Calculated properties

Q: What does GGA-PBEsol give for Cd2InPt in P4/mmm?
A: The volume per atom is 18.6 Å^3/atom.

Q: What does GGA-PBEsol give for As4Ga3In3Sb2 in Cm?
A: The enthalpy of formation is -0.16 eV per atom.

Task: estimate the GGA-PBEsol result for CuF2K in R-3m (remark: without LO-TO splitting).
Answer: highest optical phonon frequency at Γ 605 cm-1

Q: What does GGA-PBEsol give for Cr2AlB2 in Cmmm?
A: The N(E) within ~0.4 eV of EF is 0.557 states/eV per atom.